Q: What does r2SCAN give for a B substitutional on Al next to a Zr substitutional on Al in wurtzite AlN (#186) (energetically preferred configuration in each charge state) (remark: not checked against measurements)?
A: The donor level (+/0) above Ev is 3.78 eV, the pressure derivative of the (+1/0) level position above the valence-band maximum is 6 meV/GPa and the shift per unit pressure of the (+1/0) trap depth measured from the conduction band edge, EC − ET is 37 meV/GPa.

Task: estimate the DD-RSH-CAM result for Re on Dy's site in Dy2O3 (Ia-3) (on the 8a site with 6 O neighbours at a mean 2.28 Å) (remark: spin-orbit coupling matters here, and is left out; less sure for a partly filled d or f shell; the host's gap may be too wide).
Answer: donor level (+/0) above Ev 5.60 eV, donor level (+/0) below Ec 1.13 eV, acceptor level (0/-) above Ev 6.57 eV and acceptor level (0/-) below Ec 0.16 eV